Computed values

[PBEsol] MnGe2 in I4/mcm, Ga substituting for Ge, 1 in 16: density of states within about 0.4 eV of the Fermi energy = 0.680 states/eV per atom, spin polarization near the Fermi level = 5.57 %, total magnetic moment per cell = 11.4 μ_B, highest spin magnetic moment among all atomic sites = 1.608 μ_B
[HSE06] Sr2TiGaO6 in Fm-3m, No. 225, neutral oxygen self-interstitial, 30 atoms per supercell (remark: doubtful: the average over energy may be far from the value at the Fermi level itself, and can even change the other way): density of states within about 0.4 eV of the Fermi energy = 0.262 states/eV per atom